First-principles data

We ran HSE06 hybrid DFT on a zirconium-for-hafnium substitution adjacent to a magnesium-for-hafnium substitution in HfO2 (Pca21) (ground-state structure at each charge state q) (remark: not checked against measurements) and found that its relaxation volume (charge 0) is 3.0 Å³, its slope of the formation energy with tensile biaxial strain in the (001) plane (charge 0) is 14 meV/% and its slope of the formation energy with tensile strain under uniaxial stress along [100] (charge 0) is 50 meV/%.
We ran PBEsol ΔSCF on r2SCAN+rVV10 geometries on a Mo atom (bonded to 2 O and 2 Cl, and to Cu of the surface) of intact adsorbed MoO2Cl2 on clean Cu(100) (coverage = 0.99/nm2) (remark: not checked against measurements; at best metastable, as a reacted form is lower; less sure for a transition metal in a compound) and found that its core-level Mo 3d5/2 binding-energy shift (relative to Mo bonded to 2 O and 2 Cl in gaseous MoO2Cl2, after adding the adsorbate-free surface's work function) is -4.97 eV.
When In at the (11-21)[1-100] symmetric tilt grain boundary in hcp Ru (substituting for Ru 0.7 Å from the boundary plane, one solute atom per 0.84 nm²) is calculated with r2SCAN meta-GGA (remark: this method missed its lab check), the segregation energy from a substitutional site in bulk Ru (negative if bound) is -0.54 eV.
When the ligand transfer O* + PF5 → O-PF4* + F*, which hands F to a top Si atom (originally bonded to 4 O) on a-SiO2 with 1.4 free OH/nm² (lateral cell area of 1.45 nm²) is calculated with rev-vdW-DF2//r2SCAN+rVV10 (remark: not checked against measurements; one patch of a glass that a learned potential made; the site is in a strained three-membered ring; the surface is metastable, as it has a lower form), the adsorption energy before reaction (negative if bound) is -0.44 eV.
We ran ωB97M-V/SMD//B3LYP-D4 on the first-order saddle point for water cleavage of the Al-O bond of AlCl2(H2O)-OAl(OH)2(H2O) (a cluster model of Al2O3) in the aqueous phase (3 further explicit waters, in pure water, hydrolysis; at this point: Al-O breaks) and found that its Al-O Wiberg bond order (bond to the leaving group) is 0.08, its intrinsic atomic orbital charge on the central Al is 1.23 e and its intrinsic atomic orbital charge on the leaving O is -0.91 e.
We ran r2SCAN ΔSCF on r2SCAN+rVV10 geometries on an N atom (in C4H13N2OTi; bonded to 2 C and Ti, and to Ta of the surface) of the adsorbed product of the step O-Ti(NMe2)3* + H2O → O-Ti(NMe2)2(OH)* + HNMe2 (earlier: Ti(NMe2)4 binds at O-H and loses NMe2 as HNMe2) on a-Ta2O5 with OH coverage of 4.7 nm⁻² (coverage = 0.79/nm2) (remark: not checked against measurements; one small patch, and a learned potential made the glass; the surface is metastable, as it has a lower form; the product may have lower forms) and found that its core-level N 1s binding-energy shift (relative to N bonded to 2 C and Ti in gaseous Ti(NMe2)4) is -0.26 eV, its initial-state part of the N 1s shift (relative to N bonded to 2 C and Ti in gaseous Ti(NMe2)4) is 0.81 eV and its final-state (screening) part of the N 1s shift (relative to N bonded to 2 C and Ti in gaseous Ti(NMe2)4) is -1.07 eV.
We ran r2SCAN with semicore states on an O atom (bonded to 2 In and 2 Zn at 1.90 to 2.61 Å) in amorphous indium-zinc oxide (1:2 In:Zn) (melt-quench model no. 3, without defects) (remark: such values missed their lab check; a learned potential made the glass) and found that its quadrupole coupling C_Q of ¹⁷O is 2.90 MHz.
When C on N's site next to Mg on Al's site in wurtzite AlN (P63mc) (charge 0, spin 1, about Cs symmetry, nucleus: N with 3 Al at 1.84 to 1.87 Å and 1 Mg at 1.99 Å, 3.33 Å from the atom with the most spin, mean of 2 alike) is calculated with r2SCAN on HSE06 geometries (remark: the ground state is unsure), the quadrupole coupling eQVzz/h of ¹⁴N is -0.43 MHz and the net spin on the atom (in its Voronoi cell) is 0.048 electrons.